DFT results

According to r2SCAN on r2SCAN+rVV10 geometries, a surface Si atom (bonded to H and 2 Si, and to Cl of the adsorbate; level with the adsorbate-free surface's top heavy atom) beside reacted SnCl4 (split into Cl3Sn (on Si) and Cl (on Si)) on dimerized Si(100) (2×1) with a monolayer of H, one on each dimer atom (adsorbed at an areal density of 0.85/nm²) (remark: other products may be lower) has a ground-state Bader charge of Si of 1.14 e and a QTAIM charge of Si in the presence of the core hole, including the hole's charge of 0.20 e. According to r²SCAN, a Ga atom (bonded to 4 O; 3.87 Å from the defect) at an O vacancy holding one H (charge +1; as H on metal; the missing O was bonded to 3 Ga and 1 Zn; nearest metals Ga at 2.1 Å, Zn at 2.2 Å, Ga at 2.4 Å, Ga at 2.5 Å and Ga at 3.1 Å) in low-density amorphous structure of InGaZnO4 at 5.53 grams per cubic centimetre (remark: not checked against measurements; a learned potential made the glass; the structure isn't a minimum in HSE06; without the cell's charged background, about 0.2 eV higher per unit of positive charge; with the core hole its sign may differ) has an initial-state chemical shift of the Ga 1s binding energy from its mean in the defect-free film of 0.31 eV and a change in the atom's initial-state Ga 1s binding energy on introducing the defect of 0.13 eV. According to r2SCAN+rVV10, Mo_6 on the (101) surface of α-cristobalite SiO2 bearing 4.9 F atoms per nm² (remark: this method missed its lab check; reactions weren't searched for, so a lower one may exist) has an energy of a surface-bond-breaking form relative to the ground-state intact form of -0.83 eV. At the transition-state theory on optB88-vdW//r2SCAN+rVV10 level, the reaction Ru(EtCp)(NC4H4) → Ru(EtCp)* + NC4H4* (Ru(EtCp)(NC4H4) = (ethylcyclopentadienyl)(pyrrolyl)ruthenium) at a full inhibitor layer of acetic acid (bound by AcOH → C2H3O2* + ½ H2; 7.6 per nm²) on clean (0001) facet of Ru (1.57 nm² slab cell, gas phase at 10 Pa) (remark: not checked against measurements; a structure isn't fully relaxed; a surface atom is drawn up, over an unknown barrier; from a constrained structure, not a true saddle; its electronic state is in doubt; the inhibitors move aside, over an unknown barrier; with estimated vibrations) shows a lg(k/s⁻¹) for the reaction starting from the adsorbed state, 250 °C of -61.5.